Computed values

At the VASP (PBEsol with hybrid band edges) level, ZnTe containing 10^20.7 Cu atoms/cm³, grown at 1000 °C and anion richness 1 (0 = anion-poor, 1 = anion-rich) shows a log₁₀ of the valence-band hole concentration in cm⁻³ of 19.85, a log₁₀ of the concentration of compensating charges in cm⁻³ of 19.8, a log₁₀ solid solubility (cm⁻³) of 20.00 and a supersaturation in energy terms of 0.146 eV.

According to PBE spin-spin tensor, NV⁻ in 3C-SiC with back Ge at (−2, +2, −2)% strain has a D value of 1599 MHz and a non-axial zero-field splitting parameter E of 152 MHz.

According to GGA-PBE, PtBaNa (P6<sub>3</sub>/mmc) has a magnetic moment per atom of 0.00 μ_B/atom.

At the RPBE level, the (101) surface of LaIrP (I41md) shows a RPBE adsorption energy of C of 2.22 eV.